Computed values

DFT (r2SCAN) run on V₅Al₄ (space group I4/mmm, No. 139) (remark: metallic, and in good metals electrons carry most of the heat) finished: Pugh's ductility index (B/G) = 1.59, speed of longitudinal sound waves = 7.10 km s⁻¹, S-wave velocity VS = 4.15 km s⁻¹, Debye velocity = 4.60 km s⁻¹, Debye temperature (ΘD) = 566 K, minimum phonon thermal conductivity = 1.5 W m⁻¹ K⁻¹
DFT (r2SCAN) run on Ba₃BiSn₂O₉ (space group P3̄m1, No. 164) (remark: metallic, and in good metals electrons carry most of the heat) finished: Pugh's ductility index (B/G) = 1.64, speed of longitudinal sound waves = 5.91 km s⁻¹, S-wave velocity VS = 3.43 km s⁻¹, Debye velocity = 3.80 km s⁻¹, Debye temperature (ΘD) = 459 K, minimum phonon thermal conductivity = 1.2 W m⁻¹ K⁻¹
DFT (r2SCAN) run on ErRhGa (space group Pnma, No. 62) (remark: metallic, and in good metals electrons carry most of the heat) finished: Pugh's ductility index (B/G) = 3.84, speed of longitudinal sound waves = 4.03 km s⁻¹, S-wave velocity VS = 1.77 km s⁻¹, Debye velocity = 2.00 km s⁻¹, Debye temperature (ΘD) = 226 K, minimum phonon thermal conductivity = 0.61 W m⁻¹ K⁻¹
DFT (r2SCAN) run on CaYNi₂Si₄ (space group Amm2, No. 38) (remark: metallic, and in good metals electrons carry most of the heat) finished: Pugh's ductility index (B/G) = 1.71, speed of longitudinal sound waves = 6.72 km s⁻¹, S-wave velocity VS = 3.85 km s⁻¹, Debye velocity = 4.28 km s⁻¹, Debye temperature (ΘD) = 502 K, minimum phonon thermal conductivity = 1.2 W m⁻¹ K⁻¹
r2SCAN+rVV10 run on Ca₃SbAs (space group Pmmn, No. 59) finished: Pugh's ductility index (B/G) = 1.58, speed of longitudinal sound waves = 4.72 km s⁻¹, S-wave velocity VS = 2.77 km s⁻¹, Debye velocity = 3.07 km s⁻¹, Debye temperature (ΘD) = 295 K, minimum phonon thermal conductivity = 0.60 W m⁻¹ K⁻¹
r2SCAN+rVV10 run on Ba₃InSe₄Br (space group I4/mcm, No. 140) finished: Pugh's ductility index (B/G) = 1.72, speed of longitudinal sound waves = 3.50 km s⁻¹, S-wave velocity VS = 2.00 km s⁻¹, Debye velocity = 2.22 km s⁻¹, Debye temperature (ΘD) = 210 K, minimum phonon thermal conductivity = 0.42 W m⁻¹ K⁻¹
r2SCAN+U run on ZnCoFe₄O₈ (space group R3m, No. 160) finished: Pugh's ductility index (B/G) = 2.66, speed of longitudinal sound waves = 7.28 km s⁻¹, S-wave velocity VS = 3.64 km s⁻¹, Debye velocity = 4.09 km s⁻¹, Debye temperature (ΘD) = 552 K, minimum phonon thermal conductivity = 1.7 W m⁻¹ K⁻¹
DFT (r2SCAN) run on CdZnO₂ (space group Cmc2₁, No. 36) finished: Pugh's ductility index (B/G) = 3.91, speed of longitudinal sound waves = 5.18 km s⁻¹, S-wave velocity VS = 2.26 km s⁻¹, Debye velocity = 2.55 km s⁻¹, Debye temperature (ΘD) = 324 K, minimum phonon thermal conductivity = 0.98 W m⁻¹ K⁻¹
DFT (r2SCAN) run on Y₂RuIr (space group P4/mmm, No. 123) (remark: metallic, and in good metals electrons carry most of the heat) finished: Pugh's ductility index (B/G) = 2.29, speed of longitudinal sound waves = 4.56 km s⁻¹, S-wave velocity VS = 2.40 km s⁻¹, Debye velocity = 2.68 km s⁻¹, Debye temperature (ΘD) = 296 K, minimum phonon thermal conductivity = 0.71 W m⁻¹ K⁻¹
DFT (r2SCAN) run on Ti₄PdIn (space group P4/mmm, No. 123) (remark: metallic, and in good metals electrons carry most of the heat) finished: Pugh's ductility index (B/G) = 2.30, speed of longitudinal sound waves = 5.52 km s⁻¹, S-wave velocity VS = 2.90 km s⁻¹, Debye velocity = 3.24 km s⁻¹, Debye temperature (ΘD) = 374 K, minimum phonon thermal conductivity = 0.94 W m⁻¹ K⁻¹
DFT (r2SCAN) run on Sr2Sc4As3O2 (space group I4/mmm) (remark: metallic, and in good metals electrons carry most of the heat) finished: Pugh's ductility index (B/G) = 1.54, speed of longitudinal sound waves = 5.64 km s⁻¹, S-wave velocity VS = 3.33 km s⁻¹, Debye velocity = 3.69 km s⁻¹, Debye temperature (ΘD) = 405 K, minimum phonon thermal conductivity = 0.93 W m⁻¹ K⁻¹
DFT (r2SCAN) run on LaPdPtSi2 (space group P4/nmm) (remark: metallic, and in good metals electrons carry most of the heat) finished: Pugh's ductility index (B/G) = 2.35, speed of longitudinal sound waves = 4.99 km s⁻¹, S-wave velocity VS = 2.60 km s⁻¹, Debye velocity = 2.91 km s⁻¹, Debye temperature (ΘD) = 328 K, minimum phonon thermal conductivity = 0.82 W m⁻¹ K⁻¹